Simulation summary

An O atom (bonded to 2 In and 2 Zn; 2.26 Å from the defect) at interstitial H (charge -1; as a hydroxyl; nearest metals Zn at 2.5 Å, Zn at 2.7 Å, In at 2.8 Å, In at 2.8 Å and In at 2.9 Å) in amorphous indium zinc oxide with an atomic In:Zn ratio of 5:1 was studied in HSE06 on r²SCAN geometries (remark: such values missed their lab check; a learned potential made the glass; it may ionize in a larger cell; metals trap two of the electrons, and in HSE06 such forms are almost never as stable as charge +1), where its ¹⁷O QCC (C_Q) equals 4.34 MHz.

Within HSE06 on r²SCAN geometries, an O atom (bonded to 2 Ga and 1 Zn; 2.89 Å from the defect) at an O vacancy (charge 0; the missing O was bonded to 2 In and 2 Ga; nearest metals Ga at 1.7 Å, In at 1.9 Å, Ga at 2.6 Å, In at 2.7 Å and Ga at 3.6 Å) in amorphous mixed oxide of indium, gallium and zinc in the atomic proportions 2:3:1 (remark: such values missed their lab check; a learned potential made the glass) is found to have a ¹⁷O QCC (C_Q) of 6.48 MHz.

Within LAK on r²SCAN geometries, an O atom (bonded to 3 Ga at 1.84 to 2.03 Å) in a-Ga2O3 (melt-quench model no. 5, without defects) (remark: such values missed their lab check; a learned potential made the glass) is found to have a ¹⁷O QCC (C_Q) of 5.33 MHz.

An O atom (bonded to 4 In at 2.13 to 2.23 Å) in amorphous In-Ga oxide (In:Ga = 2:1) (defect-free, quenched sample 7) was studied in r²SCAN with semicore states (remark: such values missed their lab check; a learned potential made the glass), where its ¹⁷O QCC (C_Q) equals -2.46 MHz.

An O atom (bonded to 2 In and 2 Ga; 2.54 Å from the defect) at an O vacancy (charge 0; the missing O was bonded to 2 In and 1 Ga; nearest metals In at 1.5 Å, In at 1.8 Å, Ga at 2.2 Å, In at 3.6 Å and Ga at 3.7 Å) in amorphous In-Ga-Zn oxide (In:Ga:Zn = 3:2:1) was studied in LAK on r²SCAN geometries (remark: such values missed their lab check; a learned potential made the glass; the structure isn't a minimum in HSE06), where its ¹⁷O QCC (C_Q) equals 2.50 MHz.

An O atom (bonded to 2 In, 1 Ga and 1 Zn; 3.93 Å from the defect) at an O vacancy holding one H (charge -1; as H on metal; the missing O was bonded to 1 In and 2 Zn; nearest metals Zn at 1.6 Å, Zn at 1.8 Å, In at 1.8 Å, Zn at 2.8 Å and In at 2.9 Å) in amorphous mixed oxide of indium, gallium and zinc in the atomic proportions 1:1:4 was studied in LAK on r²SCAN geometries (remark: such values missed their lab check; a learned potential made the glass; metals trap two of the electrons, and in HSE06 such forms are almost never as stable as charge +1), where its ¹⁷O QCC (C_Q) equals -2.32 MHz.

Within LAK on r²SCAN geometries, an O atom (bonded to 2 In and 1 Zn at 1.93 to 2.11 Å) in amorphous mixed oxide of indium, gallium and zinc in the atomic proportions 3:1:1 (melt-quench model no. 8, without defects) (remark: such values missed their lab check; a learned potential made the glass) is found to have a ¹⁷O QCC (C_Q) of 3.89 MHz.

Within HSE06 on r²SCAN geometries, an O atom (bonded to 3 In and 1 Zn; 3.23 Å from the defect) at an O vacancy holding one H (charge -1; as H on metal; the missing O was bonded to 4 Zn; nearest metals Zn at 1.8 Å, Zn at 1.9 Å, Zn at 2.1 Å, Zn at 2.1 Å and Ga at 3.5 Å) in amorphous mixed oxide of indium, gallium and zinc in the atomic proportions 5:1:6 (remark: such values missed their lab check; a learned potential made the glass; it may ionize in a larger cell; metals trap two of the electrons, and in HSE06 such forms are almost never as stable as charge +1; the sign means little, as η is near 1) is found to have a ¹⁷O QCC (C_Q) of 1.60 MHz.

Within r2SCAN, an O atom (bonded to 3 In and 1 Ga; to 2 In and 1 Ga without the defect; 3.77 Å from the defect) at interstitial H (charge +1; as a hydroxyl; nearest metals Ga at 2.4 Å, In at 2.6 Å, In at 2.8 Å, In at 2.9 Å and Zn at 3.2 Å) in amorphous mixed oxide of indium, gallium and zinc in the atomic proportions 10:1:1 (remark: such values missed their lab check; a learned potential made the glass; includes a lasting rearrangement of the glass) is found to have a ¹⁷O QCC (C_Q) of -2.74 MHz and an electric field gradient asymmetry parameter of 0.86.

An O atom (neighbours Ga at 1.89 Å (which has 4 O), Ga at 1.90 Å (4 O), Ga at 2.02 Å (4 O); 1.98 Å from the defect) at an O vacancy (charge 0; the missing O was bonded to 3 Ga; nearest metals Ga at 1.5 Å, Ga at 1.7 Å, Ga at 1.9 Å, Ga at 3.6 Å and Ga at 3.6 Å) in amorphous indium gallium oxide with an atomic In:Ga ratio of 1:5 was studied in LAK on r²SCAN geometries (remark: such values missed their lab check; a learned potential made the glass), where its ¹⁷O QCC (C_Q) equals 4.26 MHz and its electric field gradient asymmetry parameter equals 0.69.

Within r2SCAN, an O atom (neighbours Ga at 1.87 Å (which has 4 O), Ga at 1.87 Å (4 O), Zn at 1.92 Å (4 O); 3.9 Å from the defect) at an O vacancy (charge 0; the missing O was bonded to 3 Ga; nearest metals Ga at 1.4 Å, Ga at 2.2 Å, Ga at 2.8 Å, Zn at 3.3 Å and Ga at 3.3 Å) in amorphous gallium zinc oxide with an atomic Ga:Zn ratio of 2:1 (remark: such values missed their lab check; a learned potential made the glass) is found to have a ¹⁷O QCC (C_Q) of 7.04 MHz and an electric field gradient asymmetry parameter of 0.39.

Within r2SCAN, an O atom (bonded to 2 Ga and 1 Zn; 3.34 Å from the defect) at interstitial H (charge +1; as a hydroxyl; nearest metals Zn at 2.3 Å, Zn at 2.5 Å, Ga at 2.7 Å, Ga at 3.0 Å and In at 3.0 Å) in a-InGaZnO4 (cooling rate 270 K/ps) (remark: such values missed their lab check; a learned potential made the glass) is found to have a ¹⁷O QCC (C_Q) of 4.94 MHz and an electric field gradient asymmetry parameter of 0.34.

An O atom (bonded to 4 In at 2.12 to 2.26 Å) in amorphous indium zinc oxide with an atomic In:Zn ratio of 2:1 (melt-quench model no. 7, without defects) was studied in LAK on r²SCAN geometries (remark: such values missed their lab check; a learned potential made the glass), where its ¹⁷O QCC (C_Q) equals -0.72 MHz.

An O atom (bonded to 3 Ga; 2.88 Å from the defect) at an O vacancy (charge +2; the missing O was bonded to 3 Ga; nearest metals Ga at 2.4 Å, Ga at 2.7 Å, Ga at 2.9 Å, Ga at 3.3 Å and Ga at 3.5 Å) in amorphous mixed oxide of indium, gallium and zinc in the atomic proportions 1:4:1 was studied in LAK on r²SCAN geometries (remark: such values missed their lab check; a learned potential made the glass), where its ¹⁷O QCC (C_Q) equals 4.39 MHz.

An O atom (bonded to 1 Ga and 3 Zn; 3.17 Å from the defect) at an O vacancy holding two H (charge +2; as one H on metal and a hydroxyl; the missing O was bonded to 4 Zn; nearest metals Zn at 1.8 Å, Zn at 2.1 Å, Zn at 2.7 Å, Zn at 2.9 Å and Ga at 3.5 Å) in amorphous mixed oxide of indium, gallium and zinc in the atomic proportions 1:3:6 was studied in LAK on r²SCAN geometries (remark: such values missed their lab check; a learned potential made the glass), where its ¹⁷O QCC (C_Q) equals -0.62 MHz.

An O atom (bonded to 4 Zn; 3.26 Å from the defect) at an O vacancy (charge +2; the missing O was bonded to 1 In and 3 Zn; nearest metals Zn at 2.3 Å, In at 2.4 Å, Zn at 2.8 Å, Zn at 2.9 Å and Zn at 3.0 Å) in amorphous indium zinc oxide with an atomic In:Zn ratio of 1:2 was studied in HSE06 on r²SCAN geometries (remark: such values missed their lab check; a learned potential made the glass), where its ¹⁷O QCC (C_Q) equals 3.02 MHz.

Within r2SCAN, an O atom (bonded to 3 Zn; 3.40 Å from the defect) at an O vacancy holding one H (charge +1; as H on metal; the missing O was bonded to 1 Ga and 3 Zn; nearest metals Ga at 1.9 Å, Zn at 2.0 Å, Zn at 2.5 Å, Zn at 2.6 Å and Zn at 3.5 Å) in amorphous Ga-Zn oxide (Ga:Zn = 1:2) (remark: such values missed their lab check; a learned potential made the glass) is found to have a ¹⁷O QCC (C_Q) of 2.89 MHz and an electric field gradient asymmetry parameter of 0.86.

An O atom (bonded to 4 Zn at 1.95 to 2.01 Å) in amorphous gallium zinc oxide with an atomic Ga:Zn ratio of 1:5 (melt-quench model no. 3, without defects) was studied in LAK on r²SCAN geometries (remark: such values missed their lab check; a learned potential made the glass), where its ¹⁷O QCC (C_Q) equals -2.48 MHz.

Within r2SCAN, an O atom (neighbours Ga at 1.86 Å (which has 4 O), Zn at 1.93 Å (4 O), Ga at 1.96 Å (5 O); 3.63 Å from the defect) at an O vacancy holding one H (charge -1; as H on metal; the missing O was bonded to 2 Ga and 1 Zn; nearest metals Ga at 1.2 Å, Ga at 1.7 Å, Zn at 2.7 Å, Ga at 3.5 Å and Zn at 3.6 Å) in amorphous gallium zinc oxide with an atomic Ga:Zn ratio of 1:1 (remark: such values missed their lab check; a learned potential made the glass; metals trap two of the electrons) is found to have a ¹⁷O QCC (C_Q) of 5.86 MHz and an electric field gradient asymmetry parameter of 0.33.

An O atom (of a hydroxyl; neighbours Zn at 2.04 Å (which has 4 O), Zn at 2.12 Å (4 O), In at 2.36 Å (5 O); H at 0.974 Å; 0.97 Å from the defect) at interstitial H (charge -1; as a hydroxyl; nearest metals Zn at 2.3 Å, Zn at 2.5 Å, In at 2.8 Å, Zn at 3.3 Å and In at 3.3 Å) in amorphous In-Zn oxide (In:Zn = 1:1) was studied in HSE06 on r²SCAN geometries (remark: such values missed their lab check; a learned potential made the glass; it may ionize in a larger cell; metals trap two of the electrons, and in HSE06 such forms are almost never as stable as charge +1), where its ¹⁷O QCC (C_Q) equals -5.67 MHz and its electric field gradient asymmetry parameter equals 0.86.

Within LAK on r²SCAN geometries, an O atom (bonded to 2 In, 1 Ga and 1 Zn at 1.83 to 2.42 Å) in amorphous mixed oxide of indium, gallium and zinc in the atomic proportions 2:1:3 (melt-quench model no. 7, without defects) (remark: such values missed their lab check; a learned potential made the glass) is found to have a ¹⁷O QCC (C_Q) of -2.45 MHz.

Within r2SCAN, an O atom (bonded to 2 In and 1 Ga; 2.44 Å from the defect) (the higher in coupling of 2 such) at interstitial H (charge -1; as H on metal; nearest metals In at 2.0 Å, In at 2.1 Å, In at 2.1 Å, In at 2.4 Å and In at 4.0 Å) in amorphous indium gallium oxide with an atomic In:Ga ratio of 3:1 (remark: such values missed their lab check; a learned potential made the glass; usually not the lowest form at this charge) is found to have a ¹⁷O QCC (C_Q) of 5.01 MHz and an electric field gradient asymmetry parameter of 0.62.

An O atom (bonded to 2 Ga and 1 Zn at 1.82 to 1.99 Å) in amorphous Ga-Zn oxide (Ga:Zn = 5:1) (defect-free, quenched sample 6) was studied in r²SCAN with semicore states (remark: such values missed their lab check; a learned potential made the glass), where its ¹⁷O QCC (C_Q) equals 6.24 MHz.

An O atom (bonded to 1 In and 3 Zn at 1.94 to 2.06 Å) in amorphous indium zinc oxide with an atomic In:Zn ratio of 1:5 (melt-quench model no. 4, without defects) was studied in LAK on r²SCAN geometries (remark: such values missed their lab check; a learned potential made the glass), where its ¹⁷O QCC (C_Q) equals 1.37 MHz.

An O atom (bonded to 1 In and 2 Ga; 3.80 Å from the defect) at an O vacancy (charge 0; the missing O was bonded to 1 In and 2 Ga; nearest metals Ga at 1.5 Å, In at 1.5 Å, Ga at 2.5 Å, Ga at 3.3 Å and In at 3.4 Å) in amorphous indium gallium oxide with an atomic In:Ga ratio of 1:2 was studied in HSE06 on r²SCAN geometries (remark: such values missed their lab check; a learned potential made the glass), where its ¹⁷O QCC (C_Q) equals 6.56 MHz.

An O atom (bonded to 2 In and 1 Ga; 3.81 Å from the defect) at interstitial H (charge -1; as a hydroxyl; nearest metals Zn at 2.6 Å, Zn at 2.7 Å, In at 2.7 Å, Ga at 3.0 Å and Zn at 3.2 Å) in amorphous In-Ga-Zn oxide (In:Ga:Zn = 2:1:2) was studied in LAK on r²SCAN geometries (remark: such values missed their lab check; a learned potential made the glass; it may ionize in a larger cell; metals trap two of the electrons, and in HSE06 such forms are almost never as stable as charge +1; includes a lasting rearrangement of the glass), where its ¹⁷O QCC (C_Q) equals 4.08 MHz.

Within r²SCAN with semicore states, an O atom (bonded to 1 Ga and 3 Zn at 1.89 to 2.35 Å) in amorphous mixed oxide of indium, gallium and zinc in the atomic proportions 1:3:2 (melt-quench model no. 6, without defects) (remark: such values missed their lab check; a learned potential made the glass) is found to have a ¹⁷O QCC (C_Q) of 3.44 MHz.

An O atom (bonded to 1 In, 1 Ga and 1 Zn; 3.27 Å from the defect) at an O vacancy (charge +2; the missing O was bonded to 2 Ga and 2 Zn; nearest metals Ga at 2.1 Å, Zn at 2.2 Å, Zn at 2.5 Å, Ga at 2.6 Å and Ga at 3.4 Å) in amorphous mixed oxide of indium, gallium and zinc in the atomic proportions 1:2:1 was studied in LAK on r²SCAN geometries (remark: such values missed their lab check; a learned potential made the glass), where its ¹⁷O QCC (C_Q) equals 2.45 MHz.

Within LAK on r²SCAN geometries, an O atom (bonded to 2 In and 2 Ga at 1.91 to 2.32 Å) in amorphous indium gallium oxide with an atomic In:Ga ratio of 1:1 (melt-quench model no. 8, without defects) (remark: such values missed their lab check; a learned potential made the glass) is found to have a ¹⁷O QCC (C_Q) of 2.93 MHz.

Within LAK on r²SCAN geometries, an O atom (bonded to 1 Ga and 2 Zn; to 2 Ga and 1 Zn without the defect; 3.49 Å from the defect) at interstitial H (charge +1; as a hydroxyl; nearest metals Ga at 2.5 Å, Zn at 2.6 Å, Ga at 2.7 Å, In at 2.7 Å and In at 2.8 Å) in amorphous mixed oxide of indium, gallium and zinc in the atomic proportions 1:1:2 (remark: such values missed their lab check; a learned potential made the glass; includes a lasting rearrangement of the glass) is found to have a ¹⁷O QCC (C_Q) of 4.96 MHz.

An O atom (bonded to 2 In and 1 Ga; 2.39 Å from the defect) at an O vacancy (charge +2; the missing O was bonded to 2 Ga and 1 Zn; nearest metals Ga at 1.8 Å, Zn at 1.9 Å, Ga at 2.7 Å, Ga at 2.7 Å and Ga at 3.4 Å) in amorphous mixed oxide of indium, gallium and zinc in the atomic proportions 2:1:1 was studied in r2SCAN (remark: such values missed their lab check; a learned potential made the glass), where its ¹⁷O QCC (C_Q) equals 4.99 MHz and its electric field gradient asymmetry parameter equals 0.61.

An O atom (bonded to 4 Zn; 3.21 Å from the defect) at an O vacancy (charge 0; the missing O was bonded to 2 In and 2 Zn; nearest metals Zn at 1.8 Å, In at 2.2 Å, In at 2.2 Å, Zn at 2.4 Å and Zn at 3.1 Å) in amorphous In-Zn oxide (In:Zn = 1:3) was studied in HSE06 on r²SCAN geometries (remark: such values missed their lab check; a learned potential made the glass; it may ionize in a larger cell), where its ¹⁷O QCC (C_Q) equals 2.38 MHz.